Simulation summary

Al(CH3)2BrCl adsorbed on Al-terminated γ-TiAl(110); rev-vdW-DF2; closest Br(ads)–Al(surf) contact 2.58 angstrom; closest Cl(ads)–Al(surf) contact 2.41 angstrom; aluminum–bromine bond length in the adsorbate 2.49 angstrom; longest aluminum-carbon bond length in the adsorbate 1.96 angstrom; aluminum–chlorine bond length in the adsorbate 2.32 angstrom